Simulation summary

| Compound | System | Method | Remark | Unit-cell edge length a [Å] | Unit-cell parameter c [Å] |
|---|---|---|---|---|---|
| wurtzite AlN with Fe on 25% of the cation sites | stress-free, one quasi-random Al36Fe12N48 cell | r2SCAN+rVV10 | not checked against measurements; an electronic state is unsure | 3.140 | 5.023 |